DFT results

Q: What does r²SCAN with semicore states give for a Ga atom (bonded to 4 O at 1.78 to 1.87 Å) in non-crystalline InGaZnO₄ formed by cooling at 270 kelvin per picosecond (defect-free, quenched sample 7) (remark: such values missed their lab check; a learned potential made the glass)?
A: The ⁷¹Ga quadrupolar coupling constant C_Q is 18.6 MHz.